First-principles data

formula & symmetry & system & method & remark & result \\
\hline
TiVO4 & I-4m2 & -1% biaxial strain in the (110) plane & PBEsol+U & - & D(E) averaged from about 0.2 eV below to about 0.2 eV above E$_{F}$ 0.498 states/eV per atom; spin polarisation near the Fermi level 100 %; largest atomic spin magnetic moment 1.103 μ_B \\
Al3 Cu4 Ru3 & Pm, monoclinic & at 10 GPa & GGA-PBEsol & - & D(E) averaged from about 0.2 eV below to about 0.2 eV above E$_{F}$ 0.509 states/eV per atom \\
Ge2 Nb1 Si2 Ti3 & Pmm2, orthorhombic & - & GGA-PBEsol & - & D(E) averaged from about 0.2 eV below to about 0.2 eV above E$_{F}$ 0.513 states/eV per atom \\
C2 Si1 Ta1 & R3m, rhombohedral & -1.6% uniaxial strain along [1-100] & GGA-PBE & - & D(E) averaged from about 0.2 eV below to about 0.2 eV above E$_{F}$ 0.399 states/eV per atom; avg. Fermi velocity v$_{F}$ 3.565 10⁵ m/s; strain energy per atom 3.614 meV/atom; applied uniaxial stress (σ > 0 for tension) -5.361 GPa \\
Nb3Sb & Pm-3n & -2% biaxial strain in the (111) plane & r²SCAN & - & D(E) averaged from about 0.2 eV below to about 0.2 eV above E$_{F}$ 0.501 states/eV per atom; strain energy per atom 13.80 meV/atom; mean in-plane stress σ$_{∥}$ (positive = tensile) -6.263 GPa \\
As1 Pt2 Sb1 & P$\bar{6}$m2, hexagonal & +2% biaxial strain in the (0001) plane, other dimensions held & r²SCAN & doubtful: the average over energy may be far from the value at the Fermi level itself, and can even change the other way & D(E) averaged from about 0.2 eV below to about 0.2 eV above E$_{F}$ 0.449 states/eV per atom \\
Mn2OSeI2 & Pmm2 & - & rev-vdW-DF2 & - & D(E) averaged from about 0.2 eV below to about 0.2 eV above E$_{F}$ 0.290 states/eV per atom; spin polarisation near the Fermi level 38.49 %; largest atomic spin magnetic moment 3.843 μ_B \\
TiNiSi2 & P4/mmm & +1.6% uniaxial strain along [001] & GGA-PBEsol & - & D(E) averaged from about 0.2 eV below to about 0.2 eV above E$_{F}$ 0.495 states/eV per atom; avg. Fermi velocity v$_{F}$ 4.193 10⁵ m/s; strain energy per atom 1.955 meV/atom; applied uniaxial stress (σ > 0 for tension) 3.319 GPa \\
Ge1 Pd2 Si1 & Pmc2$_{1}$, orthorhombic & - & GGA-PBEsol & - & D(E) averaged from about 0.2 eV below to about 0.2 eV above E$_{F}$ 0.297 states/eV per atom \\
MnP-type nickel monosilicide & - & +2% uniaxial strain along [001] & GGA-PBEsol & - & D(E) averaged from about 0.2 eV below to about 0.2 eV above E$_{F}$ 0.314 states/eV per atom \\
β′-AuZn & - & at 5 GPa & LDA & - & D(E) averaged from about 0.2 eV below to about 0.2 eV above E$_{F}$ 0.234 states/eV per atom; avg. Fermi velocity v$_{F}$ 14.61 10⁵ m/s \\
TaSi4C5 & R3m & - & LAK & - & D(E) averaged from about 0.2 eV below to about 0.2 eV above E$_{F}$ 0.218 states/eV per atom \\
TlAuBi2 & P4/mmm & - & PBE+SOC & doubtful: the k-mesh, or the interpolation on it, may be too coarse & D(E) averaged from about 0.2 eV below to about 0.2 eV above E$_{F}$ 0.489 states/eV per atom; avg. Fermi velocity v$_{F}$ 6.830 10⁵ m/s \\
La2 O6 Ru1 Ti1 & P4/mmm, tetragonal & - & RPBE & - & D(E) averaged from about 0.2 eV below to about 0.2 eV above E$_{F}$ 0.241 states/eV per atom \\
La1 Zn5 & P6/mmm, hexagonal & - & GGA-PBE & doubtful & D(E) averaged from about 0.2 eV below to about 0.2 eV above E$_{F}$ 0.418 states/eV per atom \\
Au4 Mg1 Sn1 & F$\bar{4}$3m, cubic & - & optB88-vdW & - & D(E) averaged from about 0.2 eV below to about 0.2 eV above E$_{F}$ 0.379 states/eV per atom \\
Ce1 S6 Sr2 W1 & P4/mmm, tetragonal & on the lattice of Ba2CeWS6 & r²SCAN & doubtful & D(E) averaged from about 0.2 eV below to about 0.2 eV above E$_{F}$ 0.505 states/eV per atom \\
AgAl & P-6m2 & +0.8% uniaxial strain along [0001] & SCAN & - & D(E) averaged from about 0.2 eV below to about 0.2 eV above E$_{F}$ 0.246 states/eV per atom; avg. Fermi velocity v$_{F}$ 10.11 10⁵ m/s \\
P4 Pb3 Ta1 Zn1 & P$\bar{4}$3m, cubic & at 8 GPa & GGA-PBE & - & D(E) averaged from about 0.2 eV below to about 0.2 eV above E$_{F}$ 0.475 states/eV per atom \\
Fe2Co3PtNi2 & Pmmm & - & GGA-PBEsol & - & D(E) averaged from about 0.2 eV below to about 0.2 eV above E$_{F}$ 0.808 states/eV per atom; spin polarisation near the Fermi level -52.41 %; largest atomic spin magnetic moment 2.809 μ_B \\
C1 Cr1 N2 Ti2 & P3m1, trigonal & on the lattice of Ti2HfCN2 & GGA-PBE & doubtful & D(E) averaged from about 0.2 eV below to about 0.2 eV above E$_{F}$ 0.305 states/eV per atom; spin polarisation near the Fermi level -42.19 % \\
C4 Si1 Ta3 & P$\bar{4}$3m, cubic & +1% uniaxial strain along [001] & GGA-PBEsol & - & D(E) averaged from about 0.2 eV below to about 0.2 eV above E$_{F}$ 0.547 states/eV per atom; strain energy per atom 0.616 meV/atom; applied uniaxial stress (σ > 0 for tension) 1.553 GPa \\
Nb1 Se2 Te2 Y1 & P$\bar{6}$m2, hexagonal & at 8 GPa & r²SCAN+D3(BJ) & - & D(E) averaged from about 0.2 eV below to about 0.2 eV above E$_{F}$ 0.859 states/eV per atom \\
CoRuSi2 & P4mm & at 9 GPa & GGA-PBEsol & - & D(E) averaged from about 0.2 eV below to about 0.2 eV above E$_{F}$ 0.582 states/eV per atom; avg. Fermi velocity v$_{F}$ 2.816 10⁵ m/s \\